{"compound": "RuO2(a) → RuO(a) + O(a) on the Ru(0001) surface with a preadsorbed carbon density of 3.9 atoms/nm²", "system": "1.02 nm² cell", "method": "optB88-vdW//rev-vdW-DF2", "remark": "the same calculation in rev-vdW-DF2 missed its lab check on clean surfaces' barriers; the layer rearranges into a higher form than its reference, and a lower one may exist; the search may have missed a lower arrangement of the layer", "reverse reaction barrier with respect to separately adsorbed products [eV]": 0.42}
{"compound": "loss of one H atom from adsorbed HCOOH to the Rh(111) surface, leaving COOH* and H*, at a CH2CHCH2 precoverage of 3.0 per nm²", "system": "1.01 nm² cell", "method": "RPBE//rev-vdW-DF2", "reverse reaction barrier with respect to separately adsorbed products [eV]": 1.06}
{"compound": "decomposition of adsorbed MoBr to Mo and Br adatoms on Si-terminated tetragonal-phase MoSi2(112) already carrying 12.1 O adatoms per square nanometer", "system": "1.24 nm² cell", "method": "RPBE//rev-vdW-DF2", "remark": "the surface itself rearranges; the layer rearranges into a higher form than its reference, and a lower one may exist; an adsorbed atom has sunk below the surface; the layer has a lower arrangement that the search missed; may include a further rebuilding of the surface", "reverse reaction barrier with respect to separately adsorbed products [eV]": 0.54}
{"compound": "decomposition of adsorbed MoO to Mo and O adatoms on Mo(110) precovered with 7.1 × 10¹⁴ C atoms/cm²", "system": "1.12 nm² cell", "method": "optB88-vdW//rev-vdW-DF2", "remark": "the same calculation in rev-vdW-DF2 missed its lab check on clean surfaces' barriers; the surface itself rearranges; the layer rearranges into a lower form than its reference; the layer has a lower arrangement that the search missed; the layer rearranges into a higher form than its reference, and a lower one may exist; the search may have missed a lower arrangement of the layer; may include a further rebuilding of the surface; only an estimate, as no saddle converged", "reverse reaction barrier with respect to separately adsorbed products [eV]": 0.96}
{"compound": "reaction CuI* → Cu* + I* on Al-terminated θ-CuAl2(001) precovered with 10.9 Al per nm²", "system": "1.46 nm² cell", "method": "rev-vdW-DF2", "remark": "this method missed its lab check on clean surfaces' barriers; the saddle has no imaginary mode on a rigid slab", "reverse reaction barrier with respect to separately adsorbed products [eV]": 0.50, "transition-state energy relative to the gas-phase reactant [eV]": -3.43, "transition-state energy relative to that on the clean surface, both referenced to the gas phase [eV]": -0.55}
{"compound": "reaction NH* + O* → OH* + N* on Si-terminated CoSi2(111) precovered with 16.1 Si per nm²", "system": "1.12 nm² cell", "method": "r2SCAN+rVV10//rev-vdW-DF2", "remark": "the same calculation in rev-vdW-DF2 missed its lab check on clean surfaces' barriers; the surface itself rearranges", "reverse reaction barrier with respect to separately adsorbed products [eV]": 0.80}
{"compound": "reaction Al(CH3)* → Al* + CH3* on Al/Ni-terminated NiAl(110) precovered with 12.8 Al per nm²", "system": "0.94 nm² cell", "method": "rev-vdW-DF2", "remark": "this method missed its lab check on clean surfaces' barriers; the surface itself rearranges", "reverse reaction barrier with respect to separately adsorbed products [eV]": 0.33}
{"compound": "reaction ScBr* → Sc* + Br* on Al/Sc-terminated Al3Sc(111) precovered with 12.1 N per nm²", "system": "1.16 nm² cell", "method": "r2SCAN+rVV10//rev-vdW-DF2", "remark": "the same calculation in rev-vdW-DF2 missed its lab check on clean surfaces' barriers; the surface itself rearranges; the layer rearranges into a higher form than its reference, and a lower one may exist; the layer rearranges into a lower form than its reference; an adsorbed state may be short-lived; the layer has a lower arrangement that the search missed; the barrier may be too high, as the path starts above the reactants' lowest state; the saddle has no imaginary mode on a rigid slab; may include a further rebuilding of the surface", "reverse reaction barrier with respect to separately adsorbed products [eV]": 0.58}
{"compound": "elementary step H2O* → OH* + H* on the Al termination of RuAl(100) at 20.5 nm⁻² O precoverage", "system": "1.07 nm² cell", "method": "r2SCAN+rVV10//rev-vdW-DF2", "remark": "the same calculation in rev-vdW-DF2 missed its lab check on clean surfaces' barriers; the surface itself rearranges; an adsorbed state may be short-lived; the layer rearranges into a higher form than its reference, and a lower one may exist; the layer has a lower arrangement that the search missed; the barrier may be too high, as the path starts above the reactants' lowest state; may include a further rebuilding of the surface", "reverse reaction barrier with respect to separately adsorbed products [eV]": 4.56}
{"compound": "SiHF* → SiH* + F* on Si-terminated C54-TiSi2(111) (17.6 preadsorbed Si/nm²)", "system": "1.36 nm² cell", "method": "RPBE//rev-vdW-DF2", "remark": "the surface itself rearranges; the layer rearranges into a lower form than its reference; an adsorbed state may be short-lived; the layer has a lower arrangement that the search missed; the search may have missed a lower arrangement of the layer", "reverse reaction barrier with respect to separately adsorbed products [eV]": 1.09}
{"compound": "the reaction H2* → 2 H* on Ir(111) precovered with 16.5 Si per nm²", "system": "1.03 nm² cell", "method": "RPBE//rev-vdW-DF2", "remark": "the layer has a lower arrangement that the search missed; the layer is metastable", "reverse reaction barrier with respect to separately adsorbed products [eV]": 1.85, "transition-state energy relative to the gas-phase reactant [eV]": 0.77}
{"compound": "reaction HCl* → Cl* + H* on Ni/Si-terminated NiSi(111) precovered with 3.5 Cl per nm²", "system": "1.16 nm² cell", "method": "rev-vdW-DF2", "remark": "this method missed its lab check on clean surfaces' barriers; the layer rearranges into a higher form than its reference, and a lower one may exist", "reverse reaction barrier with respect to separately adsorbed products [eV]": 1.19}